## boundary self-diffusion in fcc Al along the Σ5 (310)[001] STGB
DFT (r2SCAN) results
remark: this method missed its lab check
v_Al migration energy, [001] direction: 0.38 eV
v_Al migration energy, [1-30] direction: 0.49 eV
Em(Al_i) along [001], self-interstitial: 0.22 eV
Em(Al_i) along [1-30], self-interstitial: 0.55 eV

## Al self-diffusion along the coincidence interface of Al(111) with N-terminated TiN(111), 13:12 coincidence cell, rotation angle 16.1°, TiN strained by -1.7% and -1.7%
DFT-PBEsol results
remark: the same calculation in r2SCAN missed its lab check; an idealized interface; may depend on the cell's width; the interface's composition is only metastable; the clean interface may be only metastable
v_Al migration energy, [-101] direction: 1.36 eV
v_Al migration energy, [1-21] direction: 1.36 eV